Calculations on PbSi<sub>2</sub> (P3m1, #156) with r2SCAN meta-GGA yield a volume per atom of 26 Å³/atom.